Relaxed structures from a DFT study of C2H5 adsorbed on Al-terminated θ-CuAl2(001) precovered with 4.1 C2H5 per nm²

They can include metastable forms and reference structures, such as a clean host or a free molecule. Learned potentials proposed many of the starting structures, and made any amorphous part.

A slab (Al64C14Cu24H35), relaxed in rev-vdW-DF2 with the first 48 atoms held:
137
Lattice="12.0884 0 0 0 12.0884 0 0 0 25" pbc="T T F"
Al 3.979 0.957 6
Al 10.023 0.957 6
Al 0.957 2.065 6
Al 7.001 2.065 6
Al 5.088 3.979 6
Al 11.132 3.979 6
Al 2.065 5.088 6
Al 8.11 5.088 6
Al 3.979 7.001 6
Al 10.023 7.001 6
Al 0.957 8.11 6
Al 7.001 8.11 6
Al 5.088 10.023 6
Al 11.132 10.023 6
Al 2.065 11.132 6
Al 8.11 11.132 6
Cu 0 0 7.218
Cu 6.044 0 7.218
Cu 3.022 3.022 7.218
Cu 9.066 3.022 7.218
Cu 0 6.044 7.218
Cu 6.044 6.044 7.218
Cu 3.022 9.066 7.218
Cu 9.066 9.066 7.218
Al 2.065 0.957 8.435
Al 8.11 0.957 8.435
Al 5.088 2.065 8.435
Al 11.132 2.065 8.435
Al 0.957 3.979 8.435
Al 7.001 3.979 8.435
Al 3.979 5.088 8.435
Al 10.023 5.088 8.435
Al 2.065 7.001 8.435
Al 8.11 7.001 8.435
Al 5.088 8.11 8.435
Al 11.132 8.11 8.435
Al 0.957 10.023 8.435
Al 7.001 10.023 8.435
Al 3.979 11.132 8.435
Al 10.023 11.132 8.435
Cu 0 0 9.653
Cu 6.044 0 9.653
Cu 3.022 3.022 9.653
Cu 9.066 3.022 9.653
Cu 0 6.044 9.653
Cu 6.044 6.044 9.653
Cu 3.022 9.066 9.653
Cu 9.066 9.066 9.653
Al 3.955 0.917 10.748
Al 0.896 2.087 10.8
Al 5.113 3.937 10.8
Al 2.043 5.121 10.802
Al 8.153 5.097 10.775
Al 3.985 7.03 10.833
Al 10.055 7.021 10.845
Al 6.943 8.13 10.784
Al 11.162 9.961 10.776
Al 2.064 11.093 10.814
Al 8.128 11.164 10.785
Al 10.057 0.986 10.862
Al 7.053 2 10.9
Al 11.068 4.02 10.882
Al 0.998 8.041 10.884
Al 5.027 10.046 10.862
Cu 2.972 3.028 12.113
Cu 6.016 6.041 12.105
Cu 9.054 9.046 12.105
Cu 0.011 12.069 12.116
Cu 6.042 12.059 12.137
Cu 9.09 2.973 12.206
Cu 12.034 6.058 12.221
Cu 3.04 9.035 12.218
Al 2.27 0.745 12.989
Al 0.761 3.78 13.023
Al 3.741 5.256 12.976
Al 8.235 6.796 12.971
Al 6.84 9.824 12.98
Al 0.75 9.855 13.014
Al 9.847 11.239 12.984
Al 5.044 2.064 13.072
Al 6.93 3.929 13.051
Al 7.911 1.074 13.559
Al 10.988 1.772 13.588
Al 10.172 4.839 13.592
Al 1.798 7.213 13.589
Al 4.935 7.84 13.582
Al 10.828 7.947 13.594
Al 4.227 10.902 13.57
H 8.46 9.024 15.446
C 7.552 1.017 15.546
C 11.23 1.274 15.54
H 5.704 5.346 15.458
C 5.257 7.492 15.547
H 11.255 0.169 15.566
H 1.32 1.556 15.595
H 7.952 3.732 15.565
C 9.949 4.651 15.594
C 1.713 7.122 15.599
C 10.512 8.271 15.568
C 4.205 11.011 15.582
H 6.512 1.339 15.733
H 2.086 4.964 15.749
H 6.29 7.858 15.691
H 11.02 9.239 15.748
H 7.185 10.947 15.668
H 0.378 5.405 15.848
H 7.934 5.487 15.77
H 2.05 11.388 15.759
H 4.531 12.044 15.805
H 2.705 7.441 15.95
H 8.196 1.76 16.041
H 10.503 3.771 15.952
C 8.488 4.574 16.036
H 8.586 7.351 16.016
H 1.002 7.864 15.988
H 4.964 10.347 16.023
H 8.853 11.418 16.048
H 10.347 1.573 16.128
H 10.422 5.529 16.061
C 1.388 5.728 16.137
H 4.093 5.716 16.085
C 5.136 6.062 16.076
H 4.622 8.176 16.135
C 9.069 8.338 16.058
H 2.512 9.703 16.053
C 0.419 1.835 16.172
H 0.407 2.935 16.224
H 11.075 7.525 16.151
C 2.831 10.746 16.203
C 7.799 11.724 16.154
H 8.384 4.441 17.127
H 5.519 5.968 17.108
H 8.998 8.689 17.102
H 0.571 1.458 17.198
H 1.443 5.681 17.239
H 7.555 11.693 17.23
H 2.823 10.937 17.29

A slab (Al64C14Cu24H35), relaxed in rev-vdW-DF2 with the first 48 atoms held:
137
Lattice="12.0884 0 0 0 12.0884 0 0 0 25" pbc="T T F"
Al 3.979 0.957 6
Al 10.023 0.957 6
Al 0.957 2.065 6
Al 7.001 2.065 6
Al 5.088 3.979 6
Al 11.132 3.979 6
Al 2.065 5.088 6
Al 8.11 5.088 6
Al 3.979 7.001 6
Al 10.023 7.001 6
Al 0.957 8.11 6
Al 7.001 8.11 6
Al 5.088 10.023 6
Al 11.132 10.023 6
Al 2.065 11.132 6
Al 8.11 11.132 6
Cu 0 0 7.218
Cu 6.044 0 7.218
Cu 3.022 3.022 7.218
Cu 9.066 3.022 7.218
Cu 0 6.044 7.218
Cu 6.044 6.044 7.218
Cu 3.022 9.066 7.218
Cu 9.066 9.066 7.218
Al 2.065 0.957 8.435
Al 8.11 0.957 8.435
Al 5.088 2.065 8.435
Al 11.132 2.065 8.435
Al 0.957 3.979 8.435
Al 7.001 3.979 8.435
Al 3.979 5.088 8.435
Al 10.023 5.088 8.435
Al 2.065 7.001 8.435
Al 8.11 7.001 8.435
Al 5.088 8.11 8.435
Al 11.132 8.11 8.435
Al 0.957 10.023 8.435
Al 7.001 10.023 8.435
Al 3.979 11.132 8.435
Al 10.023 11.132 8.435
Cu 0 0 9.653
Cu 6.044 0 9.653
Cu 3.022 3.022 9.653
Cu 9.066 3.022 9.653
Cu 0 6.044 9.653
Cu 6.044 6.044 9.653
Cu 3.022 9.066 9.653
Cu 9.066 9.066 9.653
Al 0.9 2.127 10.735
Al 2.099 5.159 10.741
Al 9.973 0.933 10.751
Al 3.996 0.952 10.845
Al 5.113 3.963 10.793
Al 7.017 8.074 10.803
Al 5.107 9.976 10.77
Al 11.154 9.995 10.767
Al 8.091 11.135 10.805
Al 7.036 2.038 10.863
Al 11.055 4.045 10.859
Al 8.092 5.103 10.899
Al 4.007 7.05 10.864
Al 9.981 6.988 10.867
Al 0.983 8.063 10.873
Al 2.056 11.094 10.861
Cu 3.088 3.016 12.103
Cu 9.044 9.066 12.123
Cu 0.005 12.012 12.101
Cu 6.058 0.045 12.166
Cu 9.055 3.041 12.169
Cu 12.018 6.049 12.168
Cu 6.01 6.059 12.171
Cu 2.988 9.024 12.188
Al 2.083 0.938 12.974
Al 11.204 1.978 13.004
Al 6.745 3.79 13.02
Al 1.032 3.932 13.013
Al 3.728 5.262 13.004
Al 11.283 8.382 12.98
Al 6.799 9.931 13.007
Al 3.959 11.134 13.032
Al 9.834 11.316 12.997
Al 7.692 7.394 13.435
Al 7.928 1.167 13.55
Al 4.854 1.854 13.603
Al 10.552 4.524 13.637
Al 1.766 7.175 13.585
Al 4.816 7.931 13.575
Al 1.148 10.237 13.589
C 8.108 7.018 15.346
H 8.357 5.952 15.456
H 0.123 7.023 15.529
C 1.226 7.08 15.538
H 10.15 7.799 15.503
C 1.25 10.736 15.547
C 8.004 1.297 15.559
C 4.436 1.639 15.572
H 2.254 1.919 15.553
C 10.347 4.411 15.639
C 4.607 8.008 15.582
H 1.674 11.75 15.634
H 1.568 4.932 15.721
H 4.422 0.562 15.815
H 9.048 1.593 15.758
H 9.278 4.215 15.829
H 3.532 7.968 15.807
H 4.751 10.18 15.819
H 11.242 11.339 15.774
H 7.378 2.124 15.93
H 10.986 2.317 15.887
H 3.174 3.394 15.882
H 7.14 7.143 15.86
H 8.904 8.969 15.945
H 8.308 11.25 15.917
H 5.045 7.093 16.017
C 9.169 7.901 16
H 1.98 10.068 16.039
H 5.3 2.062 16.113
C 3.155 2.309 16.065
H 10.573 5.39 16.091
H 1.474 8.009 16.075
H 6.292 9.339 16.054
H 0.174 3.49 16.21
C 5.207 9.258 16.227
H 11.559 9.659 16.247
H 6.634 11.787 16.158
C 11.183 3.316 16.314
C 1.789 5.863 16.271
C 11.982 10.676 16.258
C 7.685 12.082 16.292
H 2.884 5.914 16.378
H 2.992 2.157 17.146
H 9.323 7.652 17.065
H 1.359 5.746 17.281
H 5.045 9.283 17.319
H 12.053 10.991 17.314
H 7.868 0.069 17.378
H 10.96 3.25 17.394

A slab (Al64C14Cu24H35), relaxed in rev-vdW-DF2 with the first 48 atoms held:
137
Lattice="12.0884 0 0 0 12.0884 0 0 0 25" pbc="T T F"
Al 3.979 0.957 6
Al 10.023 0.957 6
Al 0.957 2.065 6
Al 7.001 2.065 6
Al 5.088 3.979 6
Al 11.132 3.979 6
Al 2.065 5.088 6
Al 8.11 5.088 6
Al 3.979 7.001 6
Al 10.023 7.001 6
Al 0.957 8.11 6
Al 7.001 8.11 6
Al 5.088 10.023 6
Al 11.132 10.023 6
Al 2.065 11.132 6
Al 8.11 11.132 6
Cu 0 0 7.218
Cu 6.044 0 7.218
Cu 3.022 3.022 7.218
Cu 9.066 3.022 7.218
Cu 0 6.044 7.218
Cu 6.044 6.044 7.218
Cu 3.022 9.066 7.218
Cu 9.066 9.066 7.218
Al 2.065 0.957 8.435
Al 8.11 0.957 8.435
Al 5.088 2.065 8.435
Al 11.132 2.065 8.435
Al 0.957 3.979 8.435
Al 7.001 3.979 8.435
Al 3.979 5.088 8.435
Al 10.023 5.088 8.435
Al 2.065 7.001 8.435
Al 8.11 7.001 8.435
Al 5.088 8.11 8.435
Al 11.132 8.11 8.435
Al 0.957 10.023 8.435
Al 7.001 10.023 8.435
Al 3.979 11.132 8.435
Al 10.023 11.132 8.435
Cu 0 0 9.653
Cu 6.044 0 9.653
Cu 3.022 3.022 9.653
Cu 9.066 3.022 9.653
Cu 0 6.044 9.653
Cu 6.044 6.044 9.653
Cu 3.022 9.066 9.653
Cu 9.066 9.066 9.653
Al 8.164 11.169 10.728
Al 3.936 0.944 10.831
Al 10.065 0.969 10.844
Al 1.009 2.021 10.847
Al 6.973 2.083 10.806
Al 11.161 3.935 10.796
Al 5.034 4.014 10.846
Al 8.126 5.109 10.755
Al 3.927 6.963 10.812
Al 10.004 6.975 10.765
Al 0.96 8.119 10.82
Al 5.074 10.018 10.829
Al 2.086 11.167 10.836
Al 2.073 5.091 10.86
Al 7.028 8.079 10.875
Al 11.099 10.063 10.894
Cu 9.11 2.981 12.092
Cu 0.013 6.039 12.121
Cu 6.053 6.019 12.129
Cu 9.073 9.039 12.116
Cu 5.986 12.057 12.13
Cu 12.034 0.034 12.211
Cu 3.018 3.048 12.172
Cu 3.028 9.079 12.155
Al 8.256 0.726 12.949
Al 5.198 2.065 13.027
Al 0.722 3.884 13.015
Al 9.833 5.228 12.997
Al 5.173 8.095 12.983
Al 0.883 10.011 13.02
Al 7.077 10.02 13.036
Al 7.109 3.952 13.056
Al 11.084 8.086 13.067
Al 1.564 1.41 13.509
Al 7.962 7.14 13.543
Al 1.663 7.391 13.465
Al 10.831 1.936 13.599
Al 4.492 4.634 13.557
Al 4.459 10.637 13.579
Al 10.143 10.896 13.583
H 3.323 0.938 15.27
C 2.229 1.064 15.361
C 1.902 7.255 15.446
H 8.456 3.054 15.548
C 4.398 4.91 15.542
C 7.701 7.34 15.536
C 10.407 2.07 15.574
C 4.446 10.588 15.591
C 10.103 10.566 15.575
H 1.84 0.091 15.703
H 8.354 1.293 15.719
H 4.749 5.938 15.74
H 2.948 7.016 15.682
H 9.419 9.708 15.704
H 1.037 5.266 15.793
H 6.805 6.75 15.798
H 1.752 8.291 15.799
H 7.456 8.388 15.782
H 4.587 9.517 15.826
H 10.951 2.98 15.89
H 3.345 4.879 15.86
H 6.551 11.105 15.917
H 5.459 0.404 16.015
C 8.947 2.18 16.01
H 2.218 3.15 16.033
H 11.978 6.591 15.998
H 11.922 9.428 16.007
H 3.456 10.858 15.987
H 9.566 11.437 15.991
H 10.902 1.228 16.088
H 6.298 3.99 16.139
H 9.81 7.448 16.132
H 4.927 2.871 16.168
H 9.143 5.808 16.161
C 0.941 6.303 16.16
H 0.008 11.176 16.246
C 5.547 11.419 16.254
C 1.925 2.153 16.395
C 5.222 3.915 16.366
C 8.902 6.866 16.363
C 11.396 10.331 16.356
H 0.854 2.198 16.636
H 8.842 2.29 17.104
H 1.112 6.279 17.25
H 2.469 1.977 17.339
H 5.101 4.089 17.449
H 8.724 6.962 17.448
H 11.211 10.202 17.436
H 5.53 11.326 17.353

A slab (Al64C14Cu24H35), relaxed in rev-vdW-DF2 with the first 48 atoms held:
137
Lattice="12.0884 0 0 0 12.0884 0 0 0 25" pbc="T T F"
Al 3.979 0.957 6
Al 10.023 0.957 6
Al 0.957 2.065 6
Al 7.001 2.065 6
Al 5.088 3.979 6
Al 11.132 3.979 6
Al 2.065 5.088 6
Al 8.11 5.088 6
Al 3.979 7.001 6
Al 10.023 7.001 6
Al 0.957 8.11 6
Al 7.001 8.11 6
Al 5.088 10.023 6
Al 11.132 10.023 6
Al 2.065 11.132 6
Al 8.11 11.132 6
Cu 0 0 7.218
Cu 6.044 0 7.218
Cu 3.022 3.022 7.218
Cu 9.066 3.022 7.218
Cu 0 6.044 7.218
Cu 6.044 6.044 7.218
Cu 3.022 9.066 7.218
Cu 9.066 9.066 7.218
Al 2.065 0.957 8.435
Al 8.11 0.957 8.435
Al 5.088 2.065 8.435
Al 11.132 2.065 8.435
Al 0.957 3.979 8.435
Al 7.001 3.979 8.435
Al 3.979 5.088 8.435
Al 10.023 5.088 8.435
Al 2.065 7.001 8.435
Al 8.11 7.001 8.435
Al 5.088 8.11 8.435
Al 11.132 8.11 8.435
Al 0.957 10.023 8.435
Al 7.001 10.023 8.435
Al 3.979 11.132 8.435
Al 10.023 11.132 8.435
Cu 0 0 9.653
Cu 6.044 0 9.653
Cu 3.022 3.022 9.653
Cu 9.066 3.022 9.653
Cu 0 6.044 9.653
Cu 6.044 6.044 9.653
Cu 3.022 9.066 9.653
Cu 9.066 9.066 9.653
Al 8.172 11.171 10.734
Al 3.937 0.931 10.82
Al 10.065 0.978 10.837
Al 1.002 2.021 10.84
Al 6.977 2.081 10.807
Al 11.157 3.939 10.802
Al 8.115 5.107 10.758
Al 3.919 6.963 10.81
Al 9.999 6.971 10.755
Al 0.961 8.121 10.819
Al 5.074 10.017 10.827
Al 2.079 11.165 10.841
Al 5.03 4.009 10.85
Al 2.075 5.085 10.863
Al 7.022 8.067 10.879
Al 11.099 10.063 10.889
Cu 9.105 2.994 12.092
Cu 0.014 6.035 12.12
Cu 6.028 6.011 12.142
Cu 9.073 9.033 12.116
Cu 6.015 12.051 12.12
Cu 12.026 0.036 12.211
Cu 3.019 3.016 12.169
Cu 3.02 9.096 12.165
Al 8.279 0.733 12.956
Al 5.194 2.039 13.023
Al 0.736 3.873 13.001
Al 9.817 5.254 12.991
Al 5.145 8.094 12.989
Al 0.872 10.015 13.031
Al 7.058 9.988 13.009
Al 7.094 3.942 13.057
Al 11.088 8.083 13.053
Al 1.581 1.386 13.505
Al 1.661 7.393 13.465
Al 10.834 1.953 13.597
Al 4.481 4.602 13.572
Al 7.938 7.147 13.552
Al 4.466 10.667 13.572
Al 10.143 10.887 13.58
C 2.051 1.059 15.424
C 1.876 7.203 15.446
H 3.145 0.952 15.5
H 8.278 2.692 15.455
C 7.606 7.341 15.538
C 10.424 2.283 15.552
C 4.288 4.752 15.563
C 10.028 10.543 15.566
C 4.554 10.687 15.584
H 1.519 11.024 15.589
H 10.735 3.339 15.677
H 1.038 5.194 15.743
H 2.921 6.964 15.692
H 6.514 7.363 15.705
H 10.453 8.398 15.709
H 8.935 10.464 15.728
H 3.214 4.755 15.805
H 1.709 8.228 15.828
H 6.702 11.085 15.786
H 5.702 0.452 15.868
H 1.81 2.01 15.934
H 4.683 5.739 15.865
H 11.949 6.496 15.937
H 7.981 8.325 15.867
H 4.642 9.619 15.857
H 8.665 1.054 16.014
H 3.612 11.032 16.027
H 0.25 0.036 16.125
C 8.994 2.105 16.059
H 4.609 2.647 16.09
H 7.864 5.227 16.067
C 0.913 6.224 16.122
H 11.822 9.432 16.15
H 10.326 11.476 16.074
C 1.339 11.982 16.111
H 11.129 1.699 16.169
H 6.076 3.634 16.185
H 9.336 6.19 16.247
C 10.726 9.347 16.208
C 5.736 11.475 16.153
C 4.989 3.645 16.36
C 8.24 6.219 16.369
H 8.876 2.44 17.105
H 1.058 6.187 17.215
H 1.668 11.843 17.155
H 10.458 9.226 17.273
H 5.769 11.431 17.255
H 4.831 3.768 17.445
H 8.031 6.331 17.447
